Computed values

Compound & Space group & Case & Method & Calculated smallest direct gap [eV] & experiment \\
\hline
γ-indium(II) selenide & - & under 1.5 GPa & r2SCAN+D4 & 0.834 & InSe (rhombohedral, R3m) at ambient pressure: smallest direct gap 1.35 eV \\
BeGe2MgP4 & I-4, tetragonal & at the lattice parameters of MgBeSi2P4 & DFT-HSE06 & 1.856 & - \\